Simulation summary

r2SCAN molecular dynamics gives the recoil ejection of O from the surface of α-quartz SiO2(0001) with 9.7 F per nm² (kick along the outward normal to the O atom, which has 2 O-Si bonds to the surface and lies 1.87 Å below the highest atom, 1.44 nm² cell at 0 K) (remark: not checked against measurements; from the kinematics of one elastic head-on hit from behind, so not a sputtering threshold) an E_min for He ions to deliver the threshold recoil of 19.2 eV, an E_min for Ne ions to deliver the threshold recoil of 12.5 eV, an E_min for Ar ions to deliver the threshold recoil of 15.0 eV, an E_min for Kr ions to deliver the threshold recoil of 22.8 eV, an E_min for Xe ions to deliver the threshold recoil of 31.7 eV and a knock-on threshold (incident electron energy) of 82.9 keV. HSE06 ΔSCF on r2SCAN geometries gives an In atom (with a share of the trapped electrons; neighbours O at 2.08, 2.19 and 2.37 Å; nearest metal Ga at 2.71 Å; 2.96 Å from the defect) at an O vacancy holding one H (charge -1; as H on metal; the missing O was bonded to 1 In and 2 Ga; nearest metals Ga at 1.8 Å, Ga at 2.0 Å, Ga at 2.8 Å, In at 3.0 Å and Zn at 3.3 Å) in amorphous InGaZnO_x (In/Ga/Zn molar ratio 1/3/2) (remark: not checked against measurements; a learned potential made the glass; metals trap two of the electrons, and in HSE06 such forms are almost never as stable as charge +1; includes a lasting rearrangement of the glass; without the cell's charged background, about 0.2 eV higher per unit of positive charge) an In 3d core-level binding energy shift relative to the In average in the defect-free film of -0.32 eV. optB88-vdW//rev-vdW-DF2 gives Ti(CH3)Br3* + H* → TiBr3* + CH4* on Al-terminated Al3Ti(110) (remark: this method puts whole depositions too far uphill; the program warned about an electronic state) a reaction energy with each species adsorbed separately of -0.25 eV. HSE06 predicts that V_O with 2 added H near the a-Al2O3/a-InGa3Zn2O8 interface (0.4 Å into the amorphous Al2O3 from interface 2) (remark: one site in one model; includes a wider rearrangement of the stack; a lower structure may be missing; not checked against measurements) has a binding energy relative to 2 separated H interstitials 4.1 Å deep in amorphous Al2O3 (positive for binding), with the Fermi level at the a-InGa3Zn2O8 CBM of 0.04 eV. ωB97X-D3(BJ) gives gaseous NiI(NH2)⁻ (doublet, anion of: amidoiodonickel) a vibrational zero-point energy of 0.649 eV, a min. harmonic vib. freq. of 89 cm⁻¹ and a harmonic wavenumber of the highest-frequency mode of 3641 cm⁻¹. r2SCAN+rVV10 on rescaled rev-vdW-DF2 geometries predicts that carbon substituting for a single rhodium atom 0.8 Å beneath the silicon-terminated (011) surface of RhSi in the MnP structure (axes b < a < c, C relaxes off the site) (remark: the same calculation in rev-vdW-DF2 missed its lab check on pure metals) has a substitution energy of C for Rh (C referenced to gas-phase CH4 minus 2 H2, Rh to solid Rh) of 5.26 eV. GGA-PBEsol predicts that boron- and gadolinium-codoped wurtzite AlN, with 16.7% and 16.7% of cation sites occupied, respectively (stress-free, one quasi-random Al32B8Gd8N48 cell) (remark: not checked against measurements) has a unit-cell parameter a of 3.230 Å and a lattice constant c of 4.888 Å. HSE06 on r2SCAN geometries predicts that a Zn atom (bonded to 4 O at 1.97 to 2.08 Å) in reduced-density amorphous InGaZnO4 (ρ = 4.75 g cm⁻³) (defect-free, quenched sample 3) (remark: such values missed their lab check; a learned potential made the glass) has a ⁶⁷Zn quadrupole coupling C_Q (eQV_zz/h) of 11.7 MHz. r2SCAN+rVV10 predicts that anatase TiO2 with 1 Pb for Ti and 2 interstitial H in 8 formula units (lowest arrangement found, stress-free, space group P2) (remark: not checked against measurements) has a mean distance between titanium and its coordinating neighbours of 1.931 Å, an effective coordination number (ECoN) of Ti of 5.6, a mean distance between lead and its coordinating neighbours of 2.491 Å, an effective coordination number (ECoN) of Pb of 5.9, a mean distance between hydrogen and its coordinating neighbours of 0.975 Å and an effective coordination number (ECoN) of H of 1. PBE0-D3(BJ)/SMD//B3LYP-D4 gives the aqueous cleavage of the Ga-N bond of [Ga(OH)3-NH2]⁻ (a cluster model of GaN in an alkali) by HF with H3O⁺ (3 further explicit waters, etchant at 1 mol/L, its parts already together, a path on which the metal first binds the new group) (remark: this method missed its lab check; the metal has fewer neighbors than in many solids, so may react far more easily than its film; the metal may hold too few waters; ωB97M-V's barriers on metals are below measured ones) a Gibbs energy of activation at 25 °C taken as the largest increase from the reactants or any preceding minimum of 39.5 kJ/mol and a log10(k_Eyring/s⁻¹) per bond at 25 °C with 1 mol/L pre-associated etchant of 5.9. one-shot HSE06 on r2SCAN+rVV10 orbitals and geometries gives a free-standing (001) film of 6 cation layers cut from monoclinic (P21/c) HfO2 (with 1 × (O added as a peroxide) on each face per 26 Å² cell) (remark: this method missed its lab check; the k-mesh can miss a band edge) a mean bulk-based ionization potential (IP) of the top and bottom surfaces of 8.65 eV. r²SCAN gives Ge on P's site at the P core of the 30° Shockley partial in InP [F-43m] (Burgers vector 1/6⟨112⟩, line along ⟨110⟩, glide plane (111), core structure: glide set, with its core atoms paired along the line, one defect per 16.7 Å of line) (remark: this method missed its lab check in Si; includes the potential of a charged line, which depends on the cell) a segregation energy to the dislocation for charge state -1, sign chosen so that positive means attraction of 0.63 eV. ωB97X-D3(BJ) gives the gas-phase protolysis PtCl2(CO)2 + HCOOH → Pt(HCOO)Cl(CO)2 + HCl a S(products) − S(reactants) at 298 K and 1 bar of -28.6 J/(mol K) and a ZPE contribution to the enthalpy of reaction of -10.3 kJ/mol. PBE0-D3(BJ)//ωB97X-D3(BJ) predicts that the gas-phase dissociative electron attachment e⁻ + C2HF5 → CHF2CF2 + F⁻ (parent molecule: pentafluoroethane) (remark: not checked against measurements) has a thermochemical threshold at 0 K of 1.99 eV. r2SCAN ΔSCF on r2SCAN+rVV10 geometries gives a Si atom (in C6H15O3Si; bonded to H and 3 O) of reacted Si(OEt)4 (split into C6H15O3Si (on Si) and C2H5O (on Si)) on bare Si(100) in the p(2×2) buckled-dimer reconstruction (coverage 0.85 per nm²) (remark: its lab check passed, but had no case like this; other products may be lower) a Si 2p3/2 core-electron binding energy (CEBE) from the adsorbate-free substrate's vacuum level on a scale anchored to one measured line of 108.19 eV, a Si 2p3/2 BE shift from the substrate signal of 3.94 eV, an initial-state Si 2p3/2 chemical shift referenced to the substrate signal of 2.05 eV and a final-state relaxation term in BE(Si 2p3/2) − BE(substrate Si 2p3/2) of 1.89 eV. LDA gives magnesium- and tantalum-codoped wurtzite AlN, with 16.7% and 8.33% of cation sites occupied, respectively ((0001) film at 0% biaxial strain, one quasi-random Al36Mg8Ta4N48 cell) (remark: the same calculation in r2SCAN+rVV10 missed its lab check) a squared thickness-mode coupling factor k_t² of 13.3 %. optB88-vdW gives carbon [P63/mmc] (graphitic structure, in tension along [0001], other stresses relaxed) a σ_true at 20% tensile strain of 2.33 GPa, a σ_true at 22.5% tensile strain of 2.25 GPa and a σ_true at 25% tensile strain of 2.17 GPa. rev-vdW-DF2//r2SCAN+rVV10 gives the reaction N-H* + Ru(EtCp)2 → N-Ru(EtCp)* + EtCpH (Ru(EtCp)2 = bis(ethylcyclopentadienyl)ruthenium) at a full inhibitor layer of butylamine (bound by BuNH2 → C4H11N*; 1.7 per nm²) on amorphous Si3N4 surface with 4.3 NH2 nm⁻² and 4.3 NH nm⁻² (1.16 nm² cell) (remark: not checked against measurements; its edge-sharing tetrahedra may be unusually reactive; one patch of a glass that a learned potential made; the slab has a lower form) a ΔEr for forming the adsorbed products from the non-interacting reactants of 0.95 eV and an overall reaction energy, separated reactants to separated products of 1.86 eV. HSE06 on r2SCAN geometries predicts that a Ga atom (bonded to 4 O; 3.91 Å from the defect) at interstitial H (charge -1; as a hydroxyl; nearest metals Ga at 2.4 Å, In at 2.5 Å, Ga at 3.0 Å, In at 3.3 Å and Ga at 3.3 Å) in amorphous In-Ga-Zn oxide (In:Ga:Zn = 1:2:1) (remark: such values missed their lab check; a learned potential made the glass; metals trap two of the electrons, and in HSE06 such forms are almost never as stable as charge +1; includes a lasting rearrangement of the glass; the sign means little, as η is near 1) has a C_Q (e²qQ/h) of ⁷¹Ga of 15.1 MHz. HSE06 gives O-vacancy defect near the interface of an amorphous HfO2 film on amorphous InGa3Zn2O8 (1.4 Å into the amorphous InGa3Zn2O8 from interface 1, at a site bonded to 2 Ga + 1 Hf) (remark: one site in one model; one charge is only metastable; the glass itself may hold the carrier; includes a wider rearrangement of the stack; not converged with the cell's size; a lower structure may be missing; this method missed its lab check; includes rebonding) a mass-weighted atomic displacement on charge capture or emission, ΔQ (+2/0) of 31.1 amu^½ Å. r2SCAN ΔSCF on r2SCAN+rVV10 geometries gives a surface Ir atom (bonded to 9 Ir, and to N of the adsorbate; 1.0 Å below the adsorbate-free surface's top heavy atom; one of 2 alike) beside intact adsorbed Ti(NMe2)4 on Ir(111), with a quarter layer of O in fcc hollows (2×2) (coverage 0.98 per nm²) (remark: its lab check passed, but had no case like this; partly dissociated, with a bond stretched by over 18%) an Ir 4f7/2 core-level binding energy relative to EF (calibrated against one experimental peak) of 60.45 eV, an Ir 4f7/2 BE shift from the substrate signal of -0.36 eV, an initial-state Ir 4f7/2 chemical shift referenced to the substrate signal of -0.47 eV and a final-state relaxation term in BE(Ir 4f7/2) − BE(substrate Ir 4f7/2) of 0.11 eV. r2SCAN+rVV10 gives a gain peak (mostly the symmetric N-H stretch of NH2 bonded to Al and Hf) in the infrared difference spectrum (after less before, reacting groups only, field normal to the surface, 20 cm-1 line width) of the step N-H* + HfCl4 → N-HfCl3* + HCl on (10-10) face of AlN whose topmost Al atoms each carry one NH2 and whose topmost N atoms each carry one H (0.9 nm² cell) (remark: noisy force constants; the product may have lower forms) a harmonic normal-mode frequency of 3398 cm⁻¹. G0W0@r2SCAN + r2SCAN+rVV10 relaxation energies gives Gd_Mo in 2H-molybdenum(IV) sulfide [P63/mmc] (remark: not converged with the cell's size; the carriers may be the host's own; not checked against measurements; 4f levels left out) a (-/2-) charge transition level above the VBM of 0.84 eV. harmonic transition-state theory on optB88-vdW//rev-vdW-DF2 gives the surface dissociation step AlCl2I* + * → AlCl2* + I* on Al/Sc-terminated Al3Sc(111) (remark: the same calculation in rev-vdW-DF2 missed its lab check on barriers) a log10 of the forward rate coefficient in s⁻¹ at 200 °C of 11.6, a log10 of the forward rate coefficient in s⁻¹ at 300 °C of 11.8, a log10 of the forward rate coefficient in s⁻¹ at 400 °C of 11.9, a log10 of the backward rate constant in site⁻¹ s⁻¹ at 300 °C and unit coverages of 10.5 and a log10 of the reaction probability per gas-surface collision at 300 °C of 0.0. HSE06 predicts that a nearest-neighbor As_Ge–V_O pair in rutile germanium oxide [P42/mnm] (in its lowest form at each charge) (remark: not checked against measurements) has a relaxation volume ΔV_rel of the +1 charge state, Fermi energy at the valence band edge of 4.1 Å³, a relaxation volume ΔV_rel of the +1 charge state, Fermi energy at the conduction band edge of 12.6 Å³, a rate of change of the formation energy with equibiaxial tensile strain in (001), charge +1, Fermi level at the top of the valence band of -119 meV/% and a strain coefficient of the formation energy for uniaxial stress along [100], tension positive, charge state q = +1, EF = VBM of -33 meV/%. HSE06-D3(BJ)//r2SCAN+rVV10 with a ωB97M-V cluster correction predicts that the etch step (*C)SiH3 + H(g) → *C• + SiH4(g) (H• breaking the last Si-C back bond, from the Si side; once the site has reacted with 2 H2) on 4H-SiC(0001) surface with each topmost Si atom terminated by one H atom (0.98 nm² cell) (remark: not checked against measurements; may include the relief of strain in an etched pit; on the hexagonally stacked one of this polytype's two terraces; other bonds change too) has an overall reaction energy (isolated reactants to isolated products) of -1.70 eV, a ΔE_rxn from isolated reactants to adsorbed products (before desorption) of -2.02 eV and a desorption energy of the gas-phase product of 0.33 eV. r2SCAN+rVV10//rev-vdW-DF2 gives the reaction Ru(chd)* → Ru* + chd* on Ru(0001) precovered with 1.9 C6H6 per nm² (1.59 nm² cell, chd: 1,3-cyclohexadiene) (remark: the same calculation in rev-vdW-DF2 missed its lab check on clean surfaces' barriers; the saddle is mainly another motion than the bond's breaking; the clean surface's cell may differ in width) a transition-state energy relative to that on the clean surface, both referenced to the gas phase of 2.38 eV. r2SCAN-D4//PBE0-D3(BJ) predicts that the gas-phase reaction cyclo[CH(CH3)CH2CH2CH2CH2CH2] → cyclo[CH2CH2CH2CH2CH2CH] + CH3 has a ΔH_rxn at 298 K of 333.4 kJ/mol. rev-vdW-DF2 gives adsorbed CH2CHCH on N/Ti-terminated TiN(100) (remark: this method missed its lab check) a formation energy (reference species: CH4(g), H2(g)) of 3.96 eV. HSE06+rVV10 on r2SCAN+rVV10 geometries gives single Ti atom on unsupported 1H-phase MoS2 monolayer with a pore left by removing one Mo and its full shell of six S (remark: the same calculation in r2SCAN+rVV10 missed its lab check; the empty opening is metastable) an Eb at the lowest-energy site, relative to the free atom (positive = bound) of 6.16 eV and a lowest-energy-site energy with respect to an adatom on the pristine monolayer of -3.94 eV. HSE06 on r2SCAN geometries gives glide on (111) with slip vector 1/2[1-10] in indium(III) antimonide [F-43m] (in the glide set) (remark: not checked against measurements; the cell has little or no gap) an unstable stacking-fault energy, relaxed only along the normal of 2332 mJ/m². rev-vdW-DF2//r2SCAN+rVV10 predicts that the reaction YCl* + 2 F* → Y vacancy + YF2Cl(g) at a top Y atom (originally bonded to 3 O and 3 F) on fluorine-terminated bixbyite-type Y2O3(111) with a F surface density of 3.1 nm⁻² (1.94 nm² cell) (remark: not checked against measurements) has an E_des(etch product) of 7.89 eV.